Calculated properties

formula; case; method; remark; Hf 4f7/2 binding energy shift relative to the substrate peak [eV]; final-state term of ΔEB(Hf 4f7/2) relative to the substrate peak [eV]
amorphous HfO2 with 6.7 OH groups/nm²; "surface Hf atom (bonded to 5 O; 3.1 Å below the adsorbate-free surface's top heavy atom) beside reacted SiH2 (turned into H3OSi (with OH from the slab, on O)), coverage 0.84 per nm²"; r2SCAN ΔSCF on r2SCAN+rVV10 geometries; "its lab check passed, but had no case like this; one small patch, and a learned potential made the glass; other products may be lower; less sure, as electrons probably drifted into a level that the hole pulls down; less sure for a transition metal in a compound"; -0.33; -0.42